Q: What does r2SCAN give for GePdU (001) in Pnma (top layer PdGe, then U)?
A: The magnetization integrated within the sphere around each topmost U atom is 2.53 μ_B.

Task: estimate the r2SCAN result for Mn (110) in P4<sub>1</sub>32 (top layer half a layer of Mn, then Mn).
Answer: magnetization integrated within the sphere around each topmost Mn atom 4.17 μ_B

Task: estimate the r2SCAN+U+rVV10 result for MoO<sub>5</sub>P (001) in P4/n (top layer O, then Mo and 4 O).
Answer: magnetization integrated within the sphere around each topmost Mo atom 0.41 μ_B

Task: estimate the r2SCAN result for NiS<sub>4</sub>V<sub>2</sub> (20-1) in C2/m (top layer S, then VS).
Answer: magnetization integrated within the sphere around each topmost V atom 1.40 μ_B and magnetization integrated within the sphere around each topmost Ni atom 1.25 μ_B

Task: estimate the r2SCAN+U+rVV10 result for Cl<sub>3</sub>Ti (001) in C2/c (top layer 3 Cl, then 2 Ti, pattern: 2 of 2 that end so).
Answer: magnetization integrated within the sphere around each topmost Ti atom 0.82 μ_B

Q: What does r2SCAN+U give for CoCrO<sub>4</sub> (112) in Cmcm (top layer O, then O, O and CrO)?
A: The magnetization integrated within the sphere around each topmost Co atom is 2.50 μ_B.

Q: What does r2SCAN give for FeNi<sub>2</sub>O<sub>4</sub> (100) in Fd-3m (top layer half a layer of Fe, then Ni<sub>2</sub>O<sub>4</sub>)?
A: The magnetization integrated within the sphere around each topmost Fe atom is 3.43 μ_B and the magnetization integrated within the sphere around each topmost Ni atom is 0.95 μ_B.

Q: What does r2SCAN+U give for NiO<sub>10</sub>Te<sub>2</sub>V<sub>2</sub> (101) in P-1 (top layer O, then half a layer of Te and O)?
A: The magnetization integrated within the sphere around each topmost Ni atom is 1.66 μ_B.

Q: What does r2SCAN+U+rVV10 give for H<sub>10</sub>N<sub>4</sub>NiO<sub>8</sub>S<sub>2</sub> (010) in P-1 (top layer H, then O)?
A: The magnetization integrated within the sphere around each topmost Ni atom is 1.71 μ_B.

Task: estimate the r2SCAN result for monoclinic AgF<sub>4</sub>K<sub>2</sub> (10-2) (top layer K, then F and F).
Answer: magnetization integrated within the sphere around each topmost Ag atom 0.55 μ_B

Q: What does r2SCAN give for As<sub>2</sub>Cu<sub>3</sub>O<sub>8</sub> (011) in P-1 (top layer Cu, then O)?
A: The magnetization integrated within the sphere around each topmost Cu atom is 0.60 μ_B.

Task: estimate the r2SCAN+U+rVV10 result for F<sub>12</sub>NiSb<sub>2</sub> (001) in P-1 (top layer F, then F, F and Sb).
Answer: magnetization integrated within the sphere around each topmost Ni atom 1.77 μ_B

Task: estimate the r2SCAN result for Cu<sub>4</sub>Gd<sub>4</sub>Rb<sub>2</sub>S<sub>9</sub> (100) in C2/m (top layer half a layer of S, then Rb).
Answer: magnetization integrated within the sphere around each topmost Gd atom 6.94 μ_B

Task: estimate the r2SCAN+U result for the (103) surface of Ti2O3 in Immm (ending in TiO over O).
Answer: magnetization integrated within the sphere around each topmost Ti atom 0.67 μ_B

Task: estimate the r2SCAN result for the (110) surface of CsCl-type GdCd in Pm-3m (ending in GdCd over GdCd).
Answer: magnetization integrated within the sphere around each topmost Gd atom 7.43 μ_B

Q: What does r2SCAN give for CrMg<sub>5</sub>S<sub>6</sub> (10-1) in C2/m (top layer S, then Mg<sub>5</sub>CrS<sub>4</sub>)?
A: The magnetization integrated within the sphere around each topmost Cr atom is 3.53 μ_B.